Simulation summary

r2SCAN meta-GGA predicts that P hopping between interstitial positions in zirconium disilicide (Cmcm, no. 63) (stable site: P on an Si site with the Si kicked out, topmost saddle for [100] hopping, P surrounded by 5 Si and 2 Zr) has a vibrational energy ħω of P in the fixed host (lower of two modes across the path) of 33 meV and a vibrational energy ħω of P in the fixed host (higher of two modes across the path) of 38 meV.

r2SCAN meta-GGA predicts that phosphorus trapped by the nickel vacancy in trinickel aluminide (Pm-3m, no. 221) (P coordination: 8 Ni + 4 Al) (remark: run without spin, though r2SCAN would give the crystal moments) has a vibrational energy ħω of P in the fixed host (lowest of three modes) of 27 meV, a vibrational energy ħω of P in the fixed host (middle of three modes) of 32 meV and a vibrational energy ħω of P in the fixed host (highest of three modes) of 32 meV.

r2SCAN meta-GGA predicts that P hopping between interstitial positions in tantalum(III) nitride (P-6m2, no. 187) (P on the N site with that atom kicked out in the ground state, at the highest saddle point for 3D diffusion, where P has 2 N and 3 Ta neighbors) has a vibrational energy ħω of P in the fixed host (lower of two modes across the path) of 60 meV and a vibrational energy ħω of P in the fixed host (higher of two modes across the path) of 94 meV.